Relaxed structures from a DFT study of Mg on Si's site at the Si core of the basal 90° Shockley partial in SiC (P63mc)

They can include metastable forms and reference structures, such as a clean host or a free molecule. Learned potentials proposed many of the starting structures, and made any amorphous part.

The defect in the dipole's cell (C448MgSi447, charge +1, net moment 1 μB), relaxed in r2SCAN:
896
Lattice="19.5304 -20.1947 -1.4829 17.7455 20.1947 1.5496 0 0 12.3107" pbc="T T T"
C 7.008 -2.977 -0.084
Si 5.329 -2.253 -0.102
C 19.091 -17.97 -0.024
Si 20.896 -17.346 -0.028
C 20.978 -15.454 -0.006
C 15.681 -15.421 -0.001
Si 17.46 -14.798 0
Si 22.774 -14.831 -0.002
C 17.497 -12.907 0.018
C 22.812 -12.926 0.023
Si 15.736 -12.27 0.02
Si 21.04 -12.289 0.022
Si 26.388 -12.323 0.044
C 10.43 -10.407 0.026
C 15.736 -10.393 0.036
C 21.051 -10.395 0.039
C 26.397 -10.406 0.049
Si 13.964 -9.771 0.035
Si 19.272 -9.76 0.041
Si 24.617 -9.758 0.046
C 8.648 -7.945 0.005
Si 10.42 -7.35 0.038
C 31.801 -5.313 0.033
Si 6.933 -4.849 -0.033
Si 28.168 -4.606 0.036
C 33.706 -2.803 0.007
C 28.151 -2.633 0.008
Si 31.931 -2.158 -0.002
C 13.942 -7.895 0.052
C 19.251 -7.863 0.057
C 24.613 -7.841 0.058
C 29.971 -7.834 0.05
Si 15.698 -7.254 0.059
Si 21.023 -7.233 0.06
Si 26.395 -7.194 0.06
C 10.412 -5.503 0.061
C 15.647 -5.372 0.081
C 20.973 -5.34 0.078
C 26.377 -5.273 0.068
Si 12.14 -4.814 0.083
Si 17.395 -4.726 0.084
Si 22.743 -4.698 0.083
C 12.085 -2.93 0.129
C 17.284 -2.833 0.105
C 22.639 -2.799 0.108
Si 15.487 -2.217 0.118
Si 20.807 -2.188 0.105
Si 26.205 -2.123 0.066
C 15.264 -0.333 0.145
C 20.605 -0.303 0.125
Si 18.787 0.324 0.12
Si 24.054 0.371 0.12
Si 10.321 -2.405 0.155
Si 13.434 0.279 0.193
C 9.898 -0.572 0.452
C 8.308 -0.557 1.101
C 4.431 -2.874 1.449
Si 7.889 -2.389 1.441
C 2.922 -0.318 1.418
C 29.367 -0.183 1.442
Si 4.755 0.292 1.368
C 4.934 2.182 1.432
Si 6.777 2.765 1.438
Si 18.241 -17.33 1.518
C 23.653 -15.475 1.533
C 18.323 -15.441 1.535
Si 14.833 -14.769 1.543
Si 20.108 -14.812 1.537
Si 7.766 -7.345 1.538
C 7.778 -5.49 1.521
C 30.962 -2.744 1.547
Si 2.707 -2.213 1.455
Si 34.653 -2.186 1.537
Si 29.148 -2.105 1.539
C 34.852 -0.29 1.508
Si 36.67 0.334 1.512
Si 31.373 0.425 1.497
C 31.558 2.291 1.53
Si 33.354 2.892 1.533
Si 28.144 3.051 1.541
C 6.819 4.672 1.494
Si 10.429 10.428 1.542
C 15.797 12.311 1.532
C 21.098 12.286 1.534
Si 17.582 12.932 1.529
Si 22.87 12.891 1.535
Si 12.237 12.969 1.531
C 17.638 14.827 1.51
C 22.906 14.767 1.512
Si 14.087 15.485 1.51
Si 19.43 15.453 1.503
C 19.544 17.351 1.474
Si 17.801 17.995 1.479
C 25.486 -12.951 1.576
C 14.856 -12.89 1.557
C 20.149 -12.915 1.557
Si 13.094 -12.258 1.559
Si 18.383 -12.281 1.559
Si 23.711 -12.301 1.567
C 13.089 -10.396 1.572
C 18.388 -10.393 1.576
C 23.724 -10.396 1.581
Si 11.314 -9.797 1.568
Si 16.614 -9.76 1.578
Si 21.942 -9.759 1.581
Si 27.29 -9.759 1.591
C 11.303 -7.938 1.577
C 16.589 -7.872 1.595
C 21.929 -7.854 1.597
C 27.294 -7.832 1.596
Si 13.055 -7.291 1.592
Si 18.353 -7.241 1.599
Si 23.708 -7.217 1.6
Si 29.077 -7.19 1.588
C 13.02 -5.419 1.618
C 18.299 -5.354 1.618
C 23.672 -5.315 1.616
C 29.087 -5.255 1.577
Si 9.541 -4.913 1.601
Si 14.754 -4.749 1.625
Si 20.058 -4.715 1.621
Si 25.452 -4.654 1.622
Si 30.909 -4.667 1.57
C 19.945 -2.822 1.639
Si 18.134 -2.202 1.644
Si 23.52 -2.161 1.649
Mg 26.67 0.489 1.629
C 10.513 2.084 1.647
C 15.948 2.202 1.643
C 21.275 2.229 1.631
C 26.452 2.51 1.598
Si 12.309 2.767 1.644
Si 17.712 2.837 1.63
Si 23.013 2.876 1.625
C 12.24 4.67 1.601
C 17.622 4.726 1.603
C 22.935 4.761 1.599
C 28.202 4.894 1.556
Si 8.627 5.282 1.56
Si 14.024 5.329 1.599
Si 19.386 5.365 1.598
Si 24.675 5.437 1.59
Si 29.954 5.475 1.552
C 8.636 7.213 1.554
C 13.994 7.237 1.576
C 19.343 7.258 1.578
C 24.648 7.307 1.575
C 29.962 7.336 1.567
Si 12.205 7.859 1.568
Si 17.561 7.879 1.574
Si 22.872 7.898 1.575
Si 28.183 7.933 1.568
C 12.207 9.774 1.55
C 17.551 9.771 1.555
C 22.857 9.77 1.56
Si 15.776 10.406 1.551
Si 21.089 10.399 1.554
Si 26.397 10.388 1.565
C 9.556 -3.084 1.666
C 14.655 -2.857 1.655
C 25.384 -2.744 1.655
Si 12.87 -2.258 1.677
C 17.936 -0.316 1.658
C 23.308 -0.275 1.694
Si 16.117 0.309 1.674
Si 21.466 0.342 1.664
C 12.582 -0.376 1.759
Si 10.708 0.186 1.89
Si 7.49 0.207 2.748
C 5.614 -0.36 2.879
Si 20.898 -17.346 3.049
Si 6.933 -4.849 3.045
C 7.008 -2.976 2.993
Si 5.329 -2.252 2.976
C 32.201 -0.26 3.017
Si 2.065 0.321 2.965
Si 34.025 0.354 3.044
C 7.684 2.103 2.968
C 2.233 2.211 2.988
Si 4.052 2.824 2.979
Si 5.929 5.327 3.034
C 14.967 14.844 3.05
C 20.285 14.81 3.047
Si 22.067 15.424 3.042
Si 16.772 15.465 3.045
C 16.879 17.366 3.022
C 19.095 -17.97 3.053
C 20.98 -15.453 3.071
C 15.688 -15.42 3.077
Si 17.464 -14.797 3.078
Si 22.774 -14.83 3.076
C 17.499 -12.906 3.095
C 22.812 -12.926 3.1
Si 15.738 -12.269 3.098
Si 21.041 -12.288 3.099
Si 26.388 -12.323 3.122
C 10.43 -10.406 3.104
C 15.736 -10.392 3.113
C 21.051 -10.394 3.116
C 26.398 -10.405 3.127
Si 13.964 -9.77 3.114
Si 19.273 -9.76 3.118
Si 24.618 -9.757 3.124
C 8.648 -7.945 3.083
C 13.942 -7.894 3.13
C 19.251 -7.863 3.135
C 24.615 -7.84 3.136
C 29.971 -7.834 3.129
Si 10.42 -7.35 3.116
Si 15.698 -7.254 3.137
Si 21.024 -7.233 3.138
Si 26.397 -7.194 3.138
C 10.412 -5.503 3.139
C 31.805 -5.317 3.108
Si 28.183 -4.616 3.124
C 33.718 -2.808 3.081
C 28.189 -2.66 3.111
Si 31.95 -2.159 3.076
Si 28.963 0.583 3.058
C 34.193 2.242 3.066
C 28.983 2.395 3.09
Si 9.546 2.69 3.138
Si 25.613 2.978 3.141
Si 30.767 2.964 3.084
C 9.529 4.623 3.117
C 14.941 4.709 3.143
C 20.286 4.737 3.139
C 25.555 4.848 3.141
C 30.806 4.824 3.091
Si 11.322 5.292 3.13
Si 16.714 5.352 3.137
Si 22.04 5.383 3.134
Si 27.304 5.483 3.099
C 11.312 7.216 3.108
C 16.674 7.251 3.116
C 22.001 7.269 3.116
C 27.3 7.34 3.106
Si 9.531 7.857 3.093
Si 14.887 7.87 3.111
Si 20.223 7.885 3.113
Si 25.521 7.922 3.112
C 9.537 9.781 3.082
C 14.882 9.771 3.092
C 20.208 9.769 3.096
C 25.512 9.781 3.105
Si 13.104 10.412 3.086
Si 18.438 10.404 3.091
Si 23.737 10.391 3.097
C 13.123 12.327 3.071
C 18.455 12.301 3.071
C 23.738 12.264 3.079
Si 14.917 12.943 3.068
Si 20.232 12.92 3.069
C 15.647 -5.372 3.159
C 20.973 -5.341 3.155
C 26.386 -5.274 3.151
Si 12.139 -4.814 3.16
Si 17.395 -4.726 3.161
Si 22.743 -4.698 3.158
C 12.085 -2.93 3.207
C 17.283 -2.834 3.181
C 22.638 -2.802 3.178
Si 10.32 -2.405 3.233
Si 15.486 -2.218 3.195
Si 20.809 -2.191 3.177
Si 26.293 -2.106 3.215
C 15.264 -0.333 3.221
C 20.611 -0.306 3.189
Si 18.792 0.323 3.189
Si 24.189 0.395 3.229
C 13.252 2.17 3.195
C 18.622 2.215 3.17
C 23.909 2.266 3.17
Si 15.027 2.817 3.177
Si 20.374 2.852 3.163
Si 13.434 0.279 3.27
C 26.117 -0.263 3.45
C 9.897 -0.572 3.53
C 8.308 -0.557 4.178
Si 4.754 0.292 4.446
C 4.43 -2.873 4.527
Si 7.888 -2.389 4.519
Si 2.706 -2.213 4.532
C 2.921 -0.318 4.496
C 29.652 -0.218 4.512
C 4.933 2.182 4.51
Si 6.777 2.765 4.516
C 17.992 19.892 4.531
Si 18.245 -17.33 4.597
C 23.653 -15.475 4.611
C 18.326 -15.44 4.613
Si 14.837 -14.765 4.619
Si 20.11 -14.812 4.614
C 14.858 -12.887 4.634
C 20.15 -12.914 4.635
Si 13.094 -12.26 4.636
Si 18.384 -12.28 4.637
Si 23.711 -12.301 4.644
C 13.089 -10.398 4.649
Si 11.314 -9.797 4.646
Si 7.766 -7.344 4.615
C 7.778 -5.49 4.599
C 31 -2.77 4.63
Si 34.66 -2.188 4.616
Si 29.214 -2.094 4.617
C 34.863 -0.291 4.585
Si 36.675 0.334 4.59
Si 31.443 0.396 4.576
C 31.585 2.281 4.607
Si 33.364 2.891 4.611
C 6.818 4.672 4.571
C 28.181 4.883 4.635
Si 8.627 5.282 4.638
Si 29.948 5.467 4.636
C 8.636 7.213 4.631
C 29.956 7.331 4.645
Si 12.206 7.859 4.645
Si 28.181 7.935 4.646
C 12.207 9.774 4.627
C 17.551 9.771 4.633
C 22.856 9.772 4.638
Si 10.43 10.428 4.62
Si 15.776 10.406 4.628
Si 21.088 10.4 4.632
Si 26.397 10.389 4.643
C 15.797 12.31 4.609
C 21.098 12.287 4.612
Si 17.582 12.931 4.606
Si 22.87 12.891 4.612
Si 12.238 12.967 4.607
C 17.638 14.826 4.586
C 22.905 14.767 4.59
Si 14.092 15.482 4.587
Si 19.43 15.453 4.581
C 19.545 17.351 4.551
Si 17.802 17.995 4.555
C 25.486 -12.952 4.654
C 18.388 -10.393 4.654
C 23.724 -10.396 4.659
Si 16.614 -9.76 4.655
Si 21.941 -9.759 4.659
Si 27.291 -9.759 4.669
C 11.303 -7.938 4.655
C 16.589 -7.872 4.673
C 21.927 -7.856 4.674
C 27.296 -7.832 4.674
Si 13.055 -7.291 4.67
Si 18.353 -7.241 4.677
Si 23.706 -7.22 4.677
Si 29.08 -7.19 4.67
C 13.02 -5.419 4.695
C 18.298 -5.354 4.695
C 23.667 -5.321 4.692
C 29.095 -5.256 4.663
Si 9.541 -4.913 4.679
Si 14.754 -4.749 4.702
Si 20.057 -4.715 4.697
Si 25.446 -4.665 4.698
Si 30.924 -4.676 4.651
C 9.556 -3.084 4.744
C 14.655 -2.857 4.732
C 19.944 -2.822 4.712
C 25.366 -2.77 4.726
Si 18.134 -2.202 4.718
Si 23.513 -2.167 4.716
C 17.937 -0.316 4.728
C 23.302 -0.279 4.736
Si 16.117 0.309 4.748
Si 21.465 0.34 4.718
C 10.513 2.084 4.725
C 15.948 2.202 4.719
C 21.272 2.229 4.702
C 26.442 2.39 4.721
Si 12.309 2.767 4.721
Si 17.711 2.837 4.705
Si 23.009 2.878 4.7
Si 28.157 3.045 4.656
C 12.24 4.67 4.678
C 17.622 4.726 4.679
C 22.931 4.763 4.676
Si 14.024 5.329 4.676
Si 19.385 5.365 4.674
Si 24.668 5.445 4.666
C 13.994 7.237 4.653
C 19.343 7.258 4.654
C 24.645 7.313 4.655
Si 17.561 7.879 4.651
Si 22.87 7.901 4.652
Si 12.87 -2.258 4.755
C 12.582 -0.376 4.836
Si 10.708 0.186 4.968
Si 26.673 0.55 5.007
Si 7.49 0.207 5.826
C 5.614 -0.36 5.957
Si 2.064 0.321 6.045
Si 28.839 0.568 5.993
C 7.684 2.103 6.045
C 19.095 -17.97 6.134
Si 20.897 -17.346 6.128
C 20.98 -15.453 6.15
Si 6.932 -4.849 6.123
C 7.008 -2.976 6.071
Si 5.328 -2.252 6.054
C 32.246 -0.268 6.107
Si 34.04 0.351 6.13
C 2.233 2.212 6.066
C 34.203 2.241 6.145
Si 4.052 2.824 6.058
Si 5.929 5.327 6.112
C 13.124 12.326 6.148
C 18.455 12.301 6.149
Si 14.917 12.941 6.145
Si 20.232 12.92 6.146
C 14.969 14.841 6.127
C 20.284 14.81 6.124
Si 22.067 15.424 6.12
Si 16.773 15.464 6.122
C 16.884 17.364 6.099
C 15.689 -15.421 6.153
Si 17.464 -14.797 6.155
Si 22.774 -14.83 6.154
C 17.499 -12.906 6.173
C 22.812 -12.926 6.178
Si 15.738 -12.269 6.175
Si 21.041 -12.289 6.177
Si 26.388 -12.323 6.2
C 10.429 -10.407 6.182
C 15.737 -10.392 6.191
C 21.051 -10.394 6.194
C 26.398 -10.406 6.204
Si 13.964 -9.771 6.191
Si 19.272 -9.76 6.196
Si 24.618 -9.757 6.201
C 8.648 -7.944 6.16
C 13.942 -7.895 6.207
C 19.251 -7.864 6.213
C 24.615 -7.84 6.214
C 29.974 -7.837 6.208
Si 10.42 -7.35 6.193
Si 15.698 -7.254 6.214
Si 21.023 -7.234 6.216
Si 26.399 -7.194 6.216
C 10.412 -5.502 6.217
C 15.647 -5.372 6.236
C 20.971 -5.341 6.232
C 26.385 -5.273 6.227
C 31.811 -5.324 6.191
Si 12.14 -4.814 6.238
Si 17.395 -4.726 6.238
Si 22.74 -4.699 6.233
Si 28.177 -4.596 6.196
C 22.631 -2.801 6.249
C 33.731 -2.815 6.162
C 28.171 -2.611 6.173
Si 31.969 -2.161 6.157
C 18.618 2.215 6.245
C 29.028 2.414 6.156
Si 9.546 2.69 6.216
Si 20.368 2.851 6.237
Si 25.568 2.986 6.237
Si 30.776 2.963 6.155
C 9.529 4.623 6.195
C 14.941 4.709 6.22
C 20.283 4.737 6.216
C 25.547 4.844 6.209
C 30.817 4.829 6.166
Si 11.323 5.292 6.208
Si 16.714 5.352 6.214
Si 22.035 5.385 6.21
Si 27.297 5.484 6.179
C 11.312 7.216 6.186
C 16.674 7.251 6.193
C 21.998 7.271 6.193
C 27.296 7.339 6.183
Si 9.531 7.857 6.171
Si 14.887 7.87 6.189
Si 20.221 7.885 6.19
Si 25.518 7.925 6.189
C 9.537 9.78 6.16
C 14.882 9.771 6.17
C 20.207 9.77 6.173
C 25.511 9.782 6.183
Si 13.105 10.411 6.164
Si 18.438 10.404 6.168
Si 23.737 10.392 6.174
C 23.738 12.264 6.156
C 12.085 -2.93 6.285
C 17.283 -2.834 6.257
Si 10.32 -2.405 6.311
Si 15.486 -2.217 6.271
Si 20.803 -2.189 6.25
Si 26.221 -2.087 6.27
C 15.264 -0.333 6.297
C 20.606 -0.304 6.255
Si 13.434 0.279 6.347
Si 18.787 0.324 6.26
Si 24.063 0.368 6.318
C 13.252 2.17 6.272
C 23.875 2.26 6.252
Si 15.026 2.817 6.253
C 25.843 -0.232 6.442
C 9.898 -0.572 6.607
C 8.308 -0.557 7.256
C 29.636 -0.203 7.526
Si 4.753 0.292 7.524
C 4.43 -2.873 7.605
Si 7.888 -2.389 7.597
Si 2.706 -2.213 7.611
C 2.92 -0.318 7.575
Si 31.413 0.39 7.625
C 4.933 2.182 7.588
Si 6.776 2.765 7.594
C 6.818 4.672 7.649
C 19.545 17.351 7.629
Si 17.802 17.995 7.634
C 17.991 19.892 7.613
Si 18.24 -17.331 7.675
C 23.653 -15.475 7.689
C 18.324 -15.441 7.691
Si 14.833 -14.768 7.693
Si 20.108 -14.813 7.692
C 25.486 -12.952 7.731
C 14.856 -12.889 7.711
C 20.149 -12.915 7.712
Si 13.092 -12.262 7.713
Si 18.383 -12.281 7.714
Si 23.711 -12.301 7.722
C 13.089 -10.399 7.726
C 18.388 -10.394 7.731
C 23.723 -10.396 7.736
Si 11.314 -9.797 7.723
Si 16.614 -9.76 7.733
Si 21.941 -9.76 7.737
Si 27.291 -9.761 7.746
C 11.303 -7.938 7.733
Si 7.766 -7.344 7.693
Si 13.055 -7.291 7.748
Si 29.078 -7.187 7.744
C 7.778 -5.49 7.676
C 29.091 -5.248 7.734
Si 30.92 -4.671 7.725
C 30.993 -2.766 7.701
Si 34.661 -2.188 7.697
Si 29.205 -2.065 7.678
C 34.862 -0.292 7.677
Si 36.673 0.334 7.675
C 31.59 2.277 7.68
Si 33.363 2.889 7.686
Si 28.165 3.041 7.696
C 28.18 4.883 7.707
Si 8.627 5.282 7.715
Si 24.662 5.443 7.743
Si 29.949 5.465 7.706
C 8.636 7.213 7.709
C 13.995 7.237 7.731
C 19.342 7.259 7.732
C 24.644 7.31 7.731
C 29.955 7.33 7.721
Si 12.206 7.858 7.723
Si 17.56 7.879 7.729
Si 22.868 7.901 7.73
Si 28.18 7.934 7.723
C 12.208 9.773 7.705
C 17.55 9.771 7.711
C 22.856 9.771 7.715
Si 10.43 10.427 7.699
Si 15.776 10.406 7.706
Si 21.087 10.4 7.709
Si 26.397 10.39 7.72
C 15.797 12.31 7.688
C 21.097 12.287 7.689
Si 17.582 12.931 7.684
Si 22.869 12.891 7.69
Si 12.241 12.965 7.687
C 17.638 14.826 7.665
C 22.905 14.767 7.667
Si 14.097 15.479 7.666
Si 19.43 15.453 7.659
C 16.589 -7.872 7.75
C 21.926 -7.856 7.752
C 27.296 -7.834 7.75
Si 18.353 -7.241 7.754
Si 23.705 -7.22 7.755
C 13.021 -5.419 7.773
C 18.297 -5.354 7.773
C 23.664 -5.32 7.769
Si 9.541 -4.913 7.757
Si 14.755 -4.748 7.78
Si 20.056 -4.715 7.774
Si 25.442 -4.665 7.77
C 9.556 -3.084 7.821
C 14.656 -2.856 7.81
C 19.941 -2.82 7.789
C 25.349 -2.766 7.795
Si 12.871 -2.258 7.833
Si 18.132 -2.2 7.796
Si 23.485 -2.167 7.796
C 17.934 -0.315 7.804
C 23.213 -0.286 7.83
Si 16.116 0.31 7.825
Si 21.418 0.339 7.808
C 10.514 2.084 7.802
C 15.947 2.202 7.796
C 21.254 2.229 7.783
C 26.433 2.4 7.773
Si 12.309 2.767 7.799
Si 17.709 2.837 7.782
Si 22.987 2.883 7.778
C 12.241 4.67 7.756
C 17.62 4.726 7.757
C 22.924 4.765 7.754
Si 14.025 5.329 7.754
Si 19.384 5.366 7.751
C 12.583 -0.376 7.914
Si 10.709 0.186 8.046
Si 26.614 0.553 7.971
Si 7.491 0.207 8.903
C 5.614 -0.36 9.034
Si 28.802 0.562 8.976
C 7.008 -2.976 9.149
Si 5.329 -2.252 9.131
Si 2.064 0.321 9.125
C 7.684 2.103 9.123
C 2.233 2.211 9.145
Si 4.052 2.824 9.136
C 19.09 -17.971 9.213
Si 20.895 -17.347 9.206
C 20.978 -15.454 9.228
C 15.684 -15.422 9.23
Si 17.461 -14.798 9.232
Si 22.774 -14.831 9.232
C 8.648 -7.945 9.238
Si 6.932 -4.849 9.2
C 33.719 -2.81 9.24
C 28.158 -2.617 9.239
Si 31.951 -2.158 9.232
C 32.198 -0.263 9.19
Si 34.015 0.353 9.212
C 34.195 2.24 9.225
C 29.008 2.4 9.211
Si 30.765 2.956 9.214
C 30.811 4.823 9.239
Si 5.928 5.327 9.19
Si 9.531 7.857 9.249
C 9.537 9.779 9.237
C 14.883 9.771 9.248
Si 13.105 10.411 9.243
Si 18.437 10.404 9.246
C 13.125 12.325 9.228
C 18.454 12.301 9.227
C 23.738 12.264 9.234
Si 14.918 12.941 9.225
Si 20.232 12.921 9.224
C 14.97 14.84 9.208
C 20.284 14.81 9.203
Si 22.066 15.424 9.198
Si 16.774 15.464 9.202
C 16.885 17.364 9.18
C 17.497 -12.907 9.25
C 22.812 -12.926 9.256
Si 15.737 -12.27 9.252
Si 21.04 -12.289 9.255
Si 26.388 -12.323 9.277
C 10.43 -10.407 9.259
C 15.736 -10.393 9.268
C 21.05 -10.395 9.272
C 26.398 -10.406 9.282
Si 13.964 -9.771 9.268
Si 19.272 -9.76 9.274
Si 24.617 -9.758 9.279
C 13.943 -7.894 9.284
C 19.25 -7.865 9.29
C 24.613 -7.842 9.291
C 29.971 -7.834 9.284
Si 10.42 -7.35 9.271
Si 15.698 -7.254 9.292
Si 21.021 -7.235 9.293
Si 26.398 -7.198 9.29
C 10.412 -5.503 9.294
C 15.648 -5.371 9.314
C 20.968 -5.343 9.31
C 26.382 -5.281 9.297
C 31.806 -5.32 9.268
Si 12.14 -4.814 9.316
Si 17.396 -4.725 9.316
Si 22.736 -4.702 9.313
Si 28.171 -4.598 9.267
C 17.285 -2.832 9.337
C 22.62 -2.807 9.332
Si 20.794 -2.188 9.332
Si 26.211 -2.103 9.329
C 20.576 -0.304 9.344
Si 18.774 0.323 9.344
C 18.612 2.215 9.326
C 23.868 2.263 9.32
Si 9.547 2.69 9.293
Si 15.027 2.817 9.332
Si 20.361 2.853 9.319
Si 25.564 2.985 9.299
C 9.529 4.623 9.272
C 14.941 4.709 9.298
C 20.28 4.739 9.295
C 25.546 4.841 9.282
Si 11.323 5.292 9.286
Si 16.715 5.352 9.293
Si 22.031 5.387 9.29
Si 27.298 5.48 9.253
C 11.312 7.216 9.264
C 16.674 7.251 9.271
C 21.997 7.272 9.271
C 27.295 7.336 9.261
Si 14.887 7.87 9.267
Si 20.22 7.886 9.269
Si 25.518 7.925 9.266
C 20.207 9.77 9.251
C 25.512 9.783 9.259
Si 23.737 10.392 9.252
C 12.085 -2.93 9.362
Si 10.321 -2.405 9.388
Si 15.488 -2.217 9.35
C 15.267 -0.332 9.376
C 25.824 -0.235 9.421
Si 13.435 0.279 9.426
Si 24.018 0.371 9.373
C 13.252 2.17 9.35
C 9.898 -0.572 9.685
C 8.308 -0.557 10.333
C 29.501 -0.194 10.606
Si 4.755 0.292 10.602
C 4.431 -2.874 10.683
Si 7.889 -2.389 10.674
Si 2.707 -2.213 10.689
C 2.922 -0.318 10.652
Si 31.363 0.408 10.7
C 4.934 2.182 10.666
Si 6.777 2.765 10.672
C 6.819 4.672 10.727
C 17.638 14.826 10.744
C 22.905 14.767 10.745
Si 14.092 15.482 10.743
Si 19.43 15.453 10.737
C 19.544 17.351 10.708
Si 17.801 17.995 10.714
C 17.989 19.892 10.695
Si 18.235 -17.331 10.753
C 23.653 -15.475 10.766
C 18.32 -15.442 10.769
Si 14.833 -14.767 10.77
Si 20.107 -14.813 10.77
C 25.486 -12.952 10.809
C 14.857 -12.889 10.788
C 20.148 -12.915 10.79
Si 13.094 -12.26 10.789
Si 18.382 -12.281 10.792
Si 23.711 -12.301 10.8
C 13.089 -10.397 10.803
C 18.388 -10.394 10.809
C 23.723 -10.396 10.814
Si 11.314 -9.797 10.8
Si 16.614 -9.761 10.811
Si 21.94 -9.761 10.814
Si 27.29 -9.759 10.824
C 11.303 -7.938 10.81
C 16.589 -7.872 10.828
C 21.925 -7.858 10.829
C 27.294 -7.831 10.829
Si 7.766 -7.345 10.771
Si 13.055 -7.291 10.825
Si 18.353 -7.241 10.832
Si 23.702 -7.223 10.832
Si 29.076 -7.187 10.821
C 7.778 -5.49 10.754
C 23.659 -5.327 10.846
C 29.086 -5.249 10.809
Si 9.541 -4.913 10.834
Si 25.437 -4.68 10.837
Si 30.911 -4.668 10.801
C 25.341 -2.797 10.848
C 30.971 -2.755 10.776
Si 34.651 -2.187 10.774
Si 29.169 -2.083 10.757
C 34.843 -0.29 10.757
Si 36.665 0.334 10.753
C 31.569 2.283 10.756
C 26.431 2.382 10.837
Si 33.353 2.889 10.761
Si 28.162 3.029 10.757
C 12.241 4.67 10.834
C 17.621 4.726 10.837
C 22.925 4.766 10.83
C 28.177 4.871 10.783
Si 8.627 5.281 10.793
Si 14.025 5.329 10.832
Si 19.385 5.366 10.832
Si 24.662 5.449 10.818
Si 29.946 5.462 10.781
C 8.636 7.213 10.787
C 13.994 7.237 10.809
C 19.343 7.259 10.811
C 24.643 7.315 10.804
C 29.954 7.327 10.799
Si 12.206 7.859 10.801
Si 17.561 7.879 10.808
Si 22.868 7.902 10.807
Si 28.18 7.933 10.801
C 12.207 9.774 10.784
C 17.551 9.771 10.789
C 22.855 9.773 10.793
Si 10.429 10.428 10.776
Si 15.776 10.406 10.784
Si 21.087 10.4 10.787
Si 26.397 10.388 10.798
C 15.797 12.31 10.767
C 21.097 12.287 10.767
Si 17.582 12.932 10.763
Si 22.87 12.891 10.768
Si 12.239 12.967 10.764
C 13.021 -5.419 10.851
C 18.298 -5.354 10.852
Si 14.755 -4.748 10.858
Si 20.057 -4.714 10.854
C 9.557 -3.084 10.899
C 14.656 -2.856 10.888
C 19.944 -2.82 10.874
Si 12.871 -2.258 10.91
Si 18.133 -2.2 10.878
Si 23.486 -2.167 10.87
C 17.935 -0.315 10.892
C 23.202 -0.283 10.899
Si 16.116 0.31 10.908
Si 21.414 0.339 10.884
C 10.514 2.084 10.88
C 15.947 2.202 10.876
C 21.256 2.231 10.86
Si 12.309 2.767 10.877
Si 17.71 2.837 10.864
Si 22.992 2.884 10.858
C 12.583 -0.376 10.992
Si 26.482 0.545 10.958
Si 10.709 0.186 11.123
Si 7.491 0.207 11.981
C 5.615 -0.36 12.112
Si 28.818 0.597 12.121
Si 2.065 0.32 12.2
C 7.684 2.103 12.201
C 2.233 2.211 12.222
Si 4.052 2.824 12.213
C 25.779 -0.333 12.326
C 32.142 -0.257 12.269
Si 33.998 0.357 12.289
C 34.183 2.241 12.303
C 28.999 2.41 12.294
Si 30.762 2.966 12.295
C 9.529 4.623 12.35
C 30.81 4.827 12.318
C 25.545 4.856 12.343
Si 5.929 5.327 12.267
Si 27.302 5.478 12.334
C 11.312 7.216 12.341
C 16.674 7.251 12.349
C 22 7.27 12.35
C 27.299 7.336 12.338
Si 9.531 7.857 12.326
Si 14.887 7.87 12.345
Si 20.222 7.885 12.347
Si 25.521 7.92 12.343
C 9.536 9.781 12.315
C 14.882 9.771 12.326
C 20.208 9.769 12.329
C 25.512 9.78 12.338
Si 13.105 10.412 12.32
Si 18.438 10.404 12.324
Si 23.737 10.391 12.33
C 13.124 12.328 12.306
C 18.455 12.301 12.305
C 23.738 12.264 12.312
Si 14.917 12.943 12.302
Si 20.232 12.92 12.302
C 14.967 14.844 12.286
C 20.285 14.81 12.28
Si 22.067 15.424 12.275
Si 16.771 15.466 12.279
C 16.878 17.366 12.258
C 13.252 2.17 12.428
C 18.619 2.215 12.406
C 23.885 2.263 12.391
Si 9.547 2.69 12.371
Si 15.027 2.817 12.411
Si 20.37 2.852 12.4
Si 25.586 2.996 12.403
C 14.941 4.709 12.377
C 20.285 4.738 12.375
Si 11.323 5.292 12.363
Si 16.715 5.352 12.371
Si 22.038 5.384 12.369
C 17.991 19.891 13.768
